Calculated properties

compound	symmetry	case	functional	remark	result	experimental value
SrZrO3	Pnma	zirconium-site molybdenum (Mo_Zr), 12.5% Mo	r²SCAN	-	total spin moment ms of the cell 2 μB	-
α-SnS	-	tin-site rhodium (Rh_Sn), 1 in 16	r2SCAN+rVV10	-	total spin moment ms of the cell 1 μB; highest spin moment of any atom 0.512 μB	-
Zn3Mo2O9	P2_1/m	molybdenum-site bismuth (Bi_Mo) (site 2 of 2), 1 in 4	PBEsol	-	energy of substitution 7.4 eV	-
Ta3B2	P4/mbm	Cu substituting for Ta (12-fold site), 16.7% Cu	r²SCAN	-	a 6.040 Å; c-axis lattice parameter 3.286 Å; mean distance between the dopant and its 12 nearest neighbours 2.649 Å; relative variation of the volume per atom -4.595 %	-
KZrF5	Immm	(001) surface, 4.6 Å film	r²SCAN	-	electron affinity (EA) 3.1 eV	-
SrCuBi	P-6m2	Te substituting for Bi, 1 in 8	r²SCAN	-	mean density of states in a window of roughly ±0.4 eV centred on EF 0.264 states/eV per atom	-
ZnGeSbP	I2_12_12_1	-	mBEEF	-	ΔEf -0.1 eV atom⁻¹	-
alpha-LaS2	-	-	r²SCAN	-	ΔEf -2.2 eV atom⁻¹	LaS2 (phase not stated): formation enthalpy -2.27 eV/atom (298 K)
Li3AgLu4Te8	P-3m1	-	PET-MAD-S 1.6 (machine-learned potential)	-	Hill-averaged shear modulus GH 23.63 GPa; Hill Young's modulus EH 59.23 GPa; second-order elastic constant C11 82.65 GPa; second-order elastic constant C12 22.53 GPa; second-order elastic constant C13 20.89 GPa; second-order elastic constant C33 67.54 GPa	-
rutile TiO2	P42/mnm	La substituting for Ti, 25% La	HLE17	doubtful	theoretical maximum bandgap in the neighbourhood of the Fermi energy 1.556 eV	undoped TiO2 (rutile, P42/mnm): band gap 3.06 eV (direct)
IrRh2Zn	I-4m2	-	PET-OMAD-S (machine-learned potential)	-	frequency of the lowest Γ-point optical mode (negative values denote imaginary frequencies) 158.7 cm⁻¹	-
rock-salt InSe	Fm-3m	Ca substituting for In, 1 in 16	LDA	doubtful: it includes the strain energy of another functional's geometry	energy of substitution -2.8 eV	-
Cd4HgSe5	R3m	(11-20) surface, 6.5 Å film	r²SCAN	-	ionisation energy 5.8 eV	-
BaPdCuSi(11-20) surface	R3m	6.3 Å film	MS1	-	work function 2.7 eV	-
HfNbCr4	F-43m	chromium-site vanadium, 1 in 16	r²SCAN	-	energy of substitution -0.5 eV	-
Cs4FeO3	P-1	-	LDA	-	highest spin moment of any atom 3.392 μB	-